r2SCAN gives orthorhombic TaNbVW intermetallic (Pmmm, #47) an electron occupation of the 5d subshell per tantalum atom of 4.0, a mean energy of the filled tantalum 5d states measured from the Fermi level of -2.09 eV, an electron occupation of the 4d subshell per niobium atom of 4.3, a mean energy of the filled niobium 4d states measured from the Fermi level of -2.13 eV, an electron occupation of the 3d subshell per vanadium atom of 3.8 and a mean energy of the filled vanadium 3d states measured from the Fermi level of -1.52 eV. r2SCAN gives Ba2MgPt3Sn4 (P-4m2) an electron occupation of the 5p subshell per tin atom of 3.1 and a mean energy of the filled tin 5p states measured from the Fermi level of -2.65 eV. r2SCAN predicts that Cu2MnSn3S8 (R-3m) has an electron occupation of the 3d subshell per copper atom of 9.7, a mean energy of the filled copper 3d states measured from the Fermi level of -2.15 eV, an electron occupation of the 3d subshell per manganese atom of 5.3, a mean energy of the filled manganese 3d states measured from the Fermi level of -3.06 eV, an electron occupation of the 5s subshell per tin atom of 1.2 and a mean energy of the filled tin 5s states measured from the Fermi level of -8.88 eV. r²SCAN+rVV10 gives hexagonal La6FeTe2 (lanthanum iron telluride) (P-62m, #189) an electron occupation of the 5d subshell per lanthanum atom of 2.4, a mean energy of the filled lanthanum 5d states measured from the Fermi level of -1.51 eV, an electron occupation of the 4f subshell per lanthanum atom of 0.1, a mean energy of the filled lanthanum 4f states measured from the Fermi level of -1.22 eV, an electron occupation of the 3d subshell per iron atom of 6.7 and a mean energy of the filled iron 3d states measured from the Fermi level of -2.31 eV. r2SCAN gives monoclinic Zn(N3)2 (C2, #5) an electron occupation of the 3d subshell per zinc atom of 9.9, a VBM-referenced center of mass of the occupied Zn 3d partial DOS of -5.15 eV, an electron occupation of the 2p subshell per nitrogen atom of 3.3 and a VBM-referenced center of mass of the occupied N 2p partial DOS of -4.61 eV. r2SCAN gives monoclinic Fe3Al8 intermetallic (C2/c, #15) an electron occupation of the 3d subshell per iron atom of 7.1, a mean energy of the filled iron 3d states measured from the Fermi level of -1.86 eV, an electron occupation of the 3p subshell per aluminum atom of 2.2 and a mean energy of the filled aluminum 3p states measured from the Fermi level of -4.29 eV. r2SCAN predicts that tetragonal Dy2CdGe2 (dysprosium cadmium germanide) (P4/mbm, #127) has an electron occupation of the 4p subshell per germanium atom of 3.1 and a mean energy of the filled germanium 4p states measured from the Fermi level of -2.88 eV. r2SCAN predicts that tetragonal YPt2ZnGa intermetallic (I-4m2, #119) has an electron occupation of the 4s subshell per gallium atom of 1.3, a mean energy of the filled gallium 4s states measured from the Fermi level of -7.03 eV, an electron occupation of the 4p subshell per gallium atom of 2.5 and a mean energy of the filled gallium 4p states measured from the Fermi level of -3.94 eV.